Computed values

formula; symmetry; functional; remark; E − E(Cmcm) [meV/atom]
SrPbO3; Pm-3m; vdW-DF-cx; doubtful: it includes the strain energy of another functional's geometry; 167.4